Calculated properties

[DFT (PBEsol)] FeCoPtNi in No. 47, Pd replacing Ni (Pd_Ni), x_Pd = 25%: density of states within about 0.4 eV of the Fermi energy = 0.829 states/eV per atom, spin polarization around the Fermi energy = -43.16 %, net magnetic moment of the simulation cell (spin only) = 22.14 Bohr magnetons, maximum atom-resolved spin moment = 2.879 Bohr magnetons
[r2SCAN meta-GGA] Zr2TiPdSi4 in No. 6, Ga replacing Si (Ga_Si) (site 2 of 4), x_Ga = 12.5%: density of states within about 0.4 eV of the Fermi energy = 0.506 states/eV per atom
[r2SCAN meta-GGA] VPtSi in F-43m: density of states within about 0.4 eV of the Fermi energy = 0.633 states/eV per atom, spin polarization around the Fermi energy = 99.30 %, maximum atom-resolved spin moment = 1.109 Bohr magnetons
[DFT (PBE)] Zr10AlGaSn6 in No. 162, Hf replacing Zr (Hf_Zr) (site 2 of 3), x_Hf = 5%: density of states within about 0.4 eV of the Fermi energy = 0.643 states/eV per atom
[MS2] BaPd2PSb in No. 99 (remark: doubtful): density of states within about 0.4 eV of the Fermi energy = 0.369 states/eV per atom
[DFT-LDA] YRu3B2 in No. 191, Hf replacing Y (Hf_Y), 1/6 substitution: density of states within about 0.4 eV of the Fermi energy = 0.632 states/eV per atom
[DFT-LDA] Zr3Cu4Si2 in P-62m: density of states within about 0.4 eV of the Fermi energy = 0.419 states/eV per atom
[PBE+D3(BJ)] WVS4 in No. 187, In replacing W (In_W), 1/4 substitution: density of states within about 0.4 eV of the Fermi energy = 0.529 states/eV per atom, spin polarization around the Fermi energy = -16.65 %, net magnetic moment of the simulation cell (spin only) = 2.995 Bohr magnetons, maximum atom-resolved spin moment = 0.723 Bohr magnetons
[DFT-LDA] MgPdPt2N3F3 in No. 6: density of states within about 0.4 eV of the Fermi energy = 0.369 states/eV per atom
[rSCAN] WNbSe3Te in No. 156, neutral W monovacancy (V_W), 24-atom supercell: density of states within about 0.4 eV of the Fermi energy = 0.586 states/eV per atom
[GFN1-xTB (tight binding)] ordered TiS1.5Se0.5 in No. 156, neutral Ti monovacancy (V_Ti) (next to 6 S), 24-atom supercell (remark: doubtful: it relaxed to a cell whose proportions differ from the given one's by over 8%): density of states within about 0.4 eV of the Fermi energy = 0.707 states/eV per atom
[r2SCAN meta-GGA] CsBi2 in Fd-3m, Pb substituting for Bi, 1 in 16: density of states within about 0.4 eV of the Fermi energy = 0.435 states/eV per atom
[r2SCAN meta-GGA] HfTi2N3 in No. 164, neutral N monovacancy (V_N) (next to 6 Ti), 24-atom supercell: density of states within about 0.4 eV of the Fermi energy = 0.405 states/eV per atom
[DFT (PBEsol)] ThPd4Al8 in No. 12, neutral Al monovacancy (V_Al) (10-fold site), 26-atom supercell: density of states within about 0.4 eV of the Fermi energy = 0.368 states/eV per atom
[PBE+SOC] ordered Zr0.5Ti0.5Se2, Nb replacing Ti (Nb_Ti) in a sheet, x_Nb = 25% (remark: doubtful: the average over energy may be far from the value at the Fermi level itself, and can even change the other way): density of states within about 0.4 eV of the Fermi energy = 0.285 states/eV per atom
[LAK] ordered Zr0.5Ti0.5Si2 in No. 22: density of states within about 0.4 eV of the Fermi energy = 0.318 states/eV per atom
[DFT-LDA] Zr4CN3 in No. 123, neutral N monovacancy (V_N) (site 2 of 2), (001)-oriented, in-plane biaxial strain of +2.4%, supercell size 32 atoms: density of states within about 0.4 eV of the Fermi energy = 0.307 states/eV per atom
[PBE+D3(BJ)] TaWS3Se in No. 156: density of states within about 0.4 eV of the Fermi energy = 0.344 states/eV per atom
[DFT (PBEsol)] CrMoCN in No. 187, B replacing C (B_C), 1/8 substitution: density of states within about 0.4 eV of the Fermi energy = 0.392 states/eV per atom
[DFT-LDA] Si2CGe in No. 156: density of states within about 0.4 eV of the Fermi energy = 0.163 states/eV per atom
[DFT (PBEsol)] MoSiC2 in No. 186 (remark: doubtful: the average over energy may be far from the value at the Fermi level itself, and can even change the other way): density of states within about 0.4 eV of the Fermi energy = 0.448 states/eV per atom
[r2SCAN meta-GGA] ordered Hf0.5Ti0.5N in No. 59, Ge replacing Ti (Ge_Ti), 1/8 substitution: density of states within about 0.4 eV of the Fermi energy = 0.322 states/eV per atom
[PBE+D3(BJ)] BiScSTe2 in R3m, neutral S vacancy (6-fold site), 30-atom cell: density of states within about 0.4 eV of the Fermi energy = 0.333 states/eV per atom
[GFN1-xTB (tight binding)] sudovikovite (platinum diselenide), with +1.6% equibiaxial strain applied parallel to (0001): density of states within about 0.4 eV of the Fermi energy = 0.418 states/eV per atom